Compound & Space group & System & Method & Remark & Work function φ [eV] \\
\hline
Fe$_{3}$Mn(010) & Cmmm & 3.9-Å-thick slab & PW91 & doubtful & 4.56 \\